DFT results

When the reaction Ir(MeCp)(cod)* → Ir(cod)* + (MeCp)* on Ir(100) (cod: 1,5-cyclooctadiene) is calculated with optB88-vdW//rev-vdW-DF2 (remark: the same calculation in rev-vdW-DF2 missed its lab check; the path may rise further; only an estimate, as no saddle converged), the reaction barrier measured from the adsorbed reactant is 0.19 eV and the TS energy vs. gas-phase reactant is -1.52 eV.
When cleavage of SiH3CH3* into SiH2CH3* + H* on a CoSi2(111) slab terminated by Si and pre-covered by 1.3 diisopropylacetamidinate per nm² (1.49 nm² cell, iPr-amd: N,N'-diisopropylacetamidinate) is calculated with rev-vdW-DF2 (remark: this method missed its lab check on clean surfaces' barriers), the reaction barrier measured from the adsorbed reactant is 0.71 eV, the reverse barrier height, Eb,rev, from products at infinite separation on the surface is 1.44 eV and the TS energy vs. gas-phase reactant is 0.44 eV.
We ran r²SCAN+rVV10//rev-vdW-DF2 on the reaction N2H4* → 2 NH2* on Mo(110) precovered with 1.1 PhMe per nm² (supercell area of 1.75 nm²) (remark: the same calculation in rev-vdW-DF2 missed its lab check on clean surfaces' barriers) and found that its reaction barrier measured from the adsorbed reactant is 0.37 eV and its reverse barrier height, Eb,rev, from products at infinite separation on the surface is 3.20 eV.
We ran RPBE//rev-vdW-DF2 on the reaction Rh(EtCp)(cod)* → Rh(cyclo[C(CHCH3)CHCHCHCH])(cod)* + H* on Rh(211) precovered with 7.9 O per nm² (1.78 nm² cell, cod: 1,5-cyclooctadiene) (remark: the barrier may be too high, as the path starts above the reactants' lowest state; the surface itself rearranges; the layer rearranges into a higher form than its reference, and a lower one may exist; the reactant is unbound in this method, so this means little) and found that its reaction barrier measured from the adsorbed reactant is 1.62 eV.